Zn2MgAl2 (I4/mmm) by r²SCAN+SOC => formation energy from the elements -0.02 eV per atom